Simulation summary

intermetallic Fe5Co4 (#139); DFT-r2SCAN; net magnetic moment 2.4 μB per atom
K2SeS2 (#36); r2SCAN+rVV10; net magnetic moment 0.0 μB per atom
Mg3Ga4O9 (P-1); DFT-HSE06; net magnetic moment 0.0 μB per atom
silver telluride Ag2Te3 (#43); r2SCAN+rVV10; net magnetic moment 0.0 μB per atom
Zr2TiO6 (P42/mnm); DFT-HSE06; net magnetic moment 0.0 μB per atom
NaSi2N3 (Cmc21); r2SCAN+rVV10; net magnetic moment 0.0 μB per atom
thallium arsenide TlAs (#216); DFT-r2SCAN; net magnetic moment 0.0 μB per atom
bismuth tin selenide Bi2Sn2Se5 (#164); r2SCAN+rVV10; net magnetic moment 0.0 μB per atom
neodymium cobalt germanide NdCo2Ge2 (#139); DFT-PBEsol (remark: 4f moments left out); net magnetic moment 0.0 μB per atom
InAsO3 (#62); r2SCAN+rVV10; net magnetic moment 0.0 μB per atom
intermetallic Zr3TcPd2 (#123); DFT-r2SCAN (remark: the magnetic order is undecided); net magnetic moment 0.0 μB per atom
antiperovskite Sc3AlC; DFT-r2SCAN; net magnetic moment 0.0 μB per atom